Calculated properties

| Crystal | Space group | Functional | Result |
|---|---|---|---|
| Sc2HfAlN | P4/mmm | PBEsol | K0 132 GPa |
| WAu3 | P63/mmc | PET-OMat-S (machine-learned potential) | softest optical mode frequency at q = 0 (negative if unstable) -44.74 1/cm |